First-principles data

amorphous InGaZnO4 with a low mass density of 5.53 g cm⁻³, O atom (bonded to 1 In, 1 Ga and 2 Zn; 3.54 Å from the defect) at interstitial H (charge -1; as a hydroxyl; nearest metals Zn at 2.6 Å, In at 2.8 Å, Ga at 2.9 Å, Ga at 2.9 Å and In at 3.1 Å) | HSE06 on r2SCAN geometries (remark: such values missed their lab check; a learned potential made the glass; it may ionize in a larger cell; metals trap two of the electrons, and in HSE06 such forms are almost never as stable as charge +1) | NQCC C_Q for ¹⁷O 3.51 MHz